Fe-Cl boracite [#161], neutral missing boron atom (site 2 of 3), 48-site supercell by DFT (r2SCAN) -> net spin moment of the cell 27 μB, largest spin moment on one atom 3.699 μB
In₂Ga₃AlAs₆ [#25], selenium substituting for arsenic (site 4 of 4), 1/12 substitution by PET-OMat-S+D3(BJ) (machine-learned potential) -> substitution energy -0.29 eV
tungstenite (tungsten(IV) sulfide) [#194], lithium substituting for tungsten, 1/8 substitution by rev-vdW-DF2 (remark: doubtful) -> net spin moment of the cell 0.407 μB, largest spin moment on one atom 0.045 μB
Zr5C4N [C2/m], neutral Zr vacancy (site 1 of 3), 30-atom cell by r2SCAN+SOC -> density of states within about 0.4 eV of the Fermi level 0.306 states/eV per atom